With DFT (r2SCAN), we obtain for N-vacancy defect near the interface between Si3N4 and GaN(1-100) (4.4 Å from the interface 2 plane, in GaN, coordinated to 4 Ga) (remark: one site in one model; one charge is only metastable; the same calculation in HSE06 missed its lab check) a 0/-1 trap level above the GaN valence band edge of 2.51 eV.